compound	symmetry	case	method	IP [eV]
ordered Sc0.75Al0.25N(010)	C2/m	7.7 Å thick	LDA	3.76